Simulation summary

| formula | space group | method | remark | magnetic moment per atom [μ_B/atom] | experimental value |
|---|---|---|---|---|---|
| BiAlSn2O8 | Immm | r2SCAN | - | 0.00 | - |
| La2SnSb2Se3 | P4/nmm, #129 | PBEsol | - | 0.00 | - |
| Cs2Ca6Ag2SnSb3 | P4mm, #99 | r2SCAN+rVV10 | - | 0.00 | - |
| RaZn7Sc16O32 | Cm, #8 | r2SCANh | - | 0.00 | - |
| KLiCuPO4 | P3_2, #145 | HSE06 | - | 0.00 | - |
| FeSi | Pnma | r2SCAN | - | 0.00 | FeSi (phase not stated): saturation moment per atom 0.1 μB (5 K, disordered alloy, per Fe atom, magnetisation measurements) |
| Zr4Cd2GaN2 | R3m, #160 | r2SCAN | - | 0.00 | - |
| Cs2YSb4O12F | R-3, #148 | r2SCAN+rVV10 | - | 0.00 | - |
| YHf5Zr10O29F | P1, #1 | r2SCAN | - | 0.00 | - |
| Tl4TiSiO10 | P2_1/m, #11 | HSEsol | - | 0.00 | - |
| Zn3TeO6 | Ia-3, #206 | r2SCAN | - | 0.00 | - |
| Cd2Pa2O7 | Fd-3m | r2SCAN+rVV10 | - | 0.00 | - |
| Y5Rh3 | P4/mmm, #123 | r2SCAN | - | 0.00 | - |
| Tc3Co | P6_3/mmc, #194 | r2SCAN | the magnetic order is undecided | 0.15 | - |
| TaNb38O40 | P1, #1 | r2SCAN | - | 0.00 | - |
| YBi2O4I | P4/mmm | r2SCAN+rVV10 | - | 0.00 | - |
| NaLi10Ca4NbSi4S20 | C2, #5 | r2SCAN+rVV10 | - | 0.00 | - |
| Hf6PtCd | F4132 | r2SCAN | - | 0.00 | - |
| Ba13W10O39 | R-3m, #166 | r2SCAN | - | 0.00 | - |
| Ca4PoSe3 | R-3m, #166 | r2SCAN | - | 0.00 | - |
| HfTaOs2 | Fm-3m | r2SCAN+rVV10 | - | 0.00 | - |
| Ta2Mo11As4 | C2/m | r2SCAN | - | 0.00 | - |
| Hf4Zr2TlPbB10 | P3m1 | r2SCAN | - | 0.00 | - |
| CsSc3O5 | P-6m2, #187 | r2SCAN | - | 0.00 | - |